Task: estimate the HSE06 result for La3CrS6 in Pnnm, No. 58.
Answer: calculated band gap 1.07 eV